Calculated properties

formula  system  functional  remark  shortest nonbonded distance from adsorbate Ru to surface H [Å]  largest change in Ru-C bond length on adsorption [Å]  largest change in C-C bond length on adsorption [Å]
(benzene)(1,3-cyclohexadiene)ruthenium adsorbed on Si0.5Ge0.5(100)-(2×1), with one H on each dimer atom  coverage 0.82 × 10¹⁴ cm⁻², molecular state  r2SCAN+rVV10  one random arrangement of the alloy; at best metastable, as a reacted form is lower in r2SCAN+rVV10  3.21  0.039  -0.015